[rev-vdW-DF2] cyclo[C(CH₂CH₃)(SiCl)CHCHCHCH](a) → cyclo[C(CH₂CH₃)(Si)CHCHCHCH](a) + Cl(a) step on a NiSi₂(111) slab with Si termination (remark: not checked against measurements): reaction energy (each species adsorbed separately) = -0.08 eV
[optB88-vdW//r²SCAN+rVV10] bare C54-TiSi2(001), reaction Si(nPr)(OMe)3 → Si(nPr)(OMe)2* + OMe* (Si(nPr)(OMe)3 = trimethoxy(propyl)silane), 1.57 nm² cell (remark: not checked against measurements; other bonds change too; the slab has a lower form): reaction energy (from the separated reactants to the adsorbed products) = -2.23 eV
[rev-vdW-DF2] surface reaction SiCl₂N(C(CH₃)(NCH₃))(CH₃)(ads) → Me-amd(ads) + SiCl₂(ads) on CoSi₂(111) (Si termination), Me-amd: N,N'-dimethylacetamidinate (remark: not checked against measurements): reaction energy (each species adsorbed separately) = 0.38 eV
[rev-vdW-DF2] elementary step SiHF₂* + * → SiF₂* + H* on Rh(111) (remark: not checked against measurements): reaction energy (each species adsorbed separately) = -1.04 eV
[rev-vdW-DF2 on r²SCAN+rVV10 geometries] HfSiO₄ glass, reaction Si-O + H2O → Si-OH + H-O of one molecule with one Si-O bond, at one 1.59 Å bond chosen for a low-energy saddle point, where the Si under attack has 4 O neighbours and the leaving O has 1 Si and 1 Hf, its other bond lying at 117° to this one (remark: the same calculation in r2SCAN+rVV10 missed its lab check on reaction energies; a learned potential made the glass; other bonds change too; the search is unsure in glasses with a metal; the attacked bond doesn't fully break): reaction energy (from the free gas and the empty glass, negative if favourable) = -0.25 eV
[RPBE//rev-vdW-DF2] scission of surface-bound NH₂NH into surface-bound NH₂ and NH on the N/Ti termination of TiN(100) (remark: not checked against measurements): reaction energy (each species adsorbed separately) = -0.97 eV
[ωB97M-V//r²SCAN+rVV10] amorphous Si₃N₄, surface groups: 4.3 NH₂/nm² + 4.3 NH/nm², reaction [C5H7O2]* + HfCl4 → Cl* + [C5H7O2]HfCl3 at a full inhibitor layer of acetylacetone (enol) (bound by Hacac + NH2* → C5H7O2* + NH3; 3.4 per nm²), less one molecule per cell,, simulation cell cross-section 1.16 nm² (remark: not checked against measurements; its edge-sharing tetrahedra may be unusually reactive; one patch of a glass that a learned potential made; the slab has a lower form): reaction energy (from the separated reactants to the adsorbed products) = -0.51 eV
[rev-vdW-DF2] reaction Ru(dmbd)(CO)3* → Ru(CH3C(CH)C(CH2)CH3)(CO)3* + H* on Ru(10-11), dmbd: 2,3-dimethylbutadiene (remark: this method puts whole depositions too far uphill): reaction energy (each species adsorbed separately) = -0.53 eV
[rev-vdW-DF2//r²SCAN+rVV10] Si(100)(2×1)-F, one F atop each dimer atom, etch step (*Si)2SiF2 → the surface without it + SiF2(g) (SiF2 leaving; once the site has reacted with 1 F2), 1.18 nm^2 surface supercell (remark: r2SCAN+rVV10 missed its lab check on desorption): reaction energy (to the separated products) = 2.65 eV, desorption energy of the gaseous product = 0.42 eV
[RPBE//rev-vdW-DF2] the reaction CH2NH* → CH2* + NH* on Ni/Si-terminated NiSi(010) (axes b < a < c) (remark: not checked against measurements): reaction energy (each species adsorbed separately) = -0.52 eV
[optB88-vdW//rev-vdW-DF2] Mo(321) surface reaction step MoCl₅(s) + BH₂(s) → MoCl₄(s) + BH₂Cl(s), with (s) denoting an adsorbed surface species (remark: this method puts whole depositions too far uphill): reaction energy (each species adsorbed separately) = 0.27 eV
[r²SCAN+rVV10//rev-vdW-DF2] the reaction RhF6* + AlH3* → RhF5* + AlH3F* on Al/Rh-terminated RhAl(110) (remark: this method puts whole depositions too far uphill): reaction energy (each species adsorbed separately) = -4.54 eV
[RPBE//rev-vdW-DF2] elementary step Si₂H₆* → SiH₃SiH₂* + H* on the Si termination of tetragonal MoSi₂(112) at 12.1 nm⁻² O precoverage, cell cross-section 1.24 nm^2 (remark: not checked against measurements; the surface itself rearranges; the layer has a lower arrangement that the search missed; may include a further rebuilding of the surface): reaction energy (each species adsorbed separately) = -0.04 eV
[ωB97M-V//r²SCAN+rVV10] non-crystalline Ta₂O₅ with 4.7 surface OH groups per square nanometer, reaction O-H* + MoO2(acac)2 → O-MoO2(acac)* + Hacac (MoO2(acac)2 = bis(acetylacetonato)dioxomolybdenum), simulation cell cross-section 1.27 nm² (remark: not checked against measurements; one patch of a glass that a learned potential made; the slab has a lower form): reaction energy (from the separated reactants to the adsorbed products) = -2.07 eV, reaction energy (from the separated reactants to the separated products) = -0.86 eV, reaction energy (from the separated reactants to the separated products, with the surface annealed) = -1.24 eV, desorption energy of the gaseous product = 1.21 eV
[r²SCAN+rVV10//rev-vdW-DF2] the reaction MoOCl3* → MoOCl2* + Cl* on Mo/N-terminated β-Mo2N(001) (remark: this method puts whole depositions too far uphill): reaction energy (each species adsorbed separately) = 0.20 eV
[HSE06-D3(BJ)//r²SCAN+rVV10] non-crystalline HfO₂ with 6.7 surface OH groups per square nanometer, reaction [C4H9S]* + HfCp2Cl2 → Cl* + [C4H9S]Hf(C5H5)2Cl (HfCp2Cl2 = dichlorobis(cyclopentadienyl)hafnium) at a full inhibitor layer of butanethiol (bound by BuSH + OH* → C4H9S* + H2O; 3.3 per nm²), less one molecule per cell,, simulation cell cross-section 1.19 nm² (remark: not checked against measurements; one patch of a glass that a learned potential made): reaction energy (from the separated reactants to the separated products) = 0.71 eV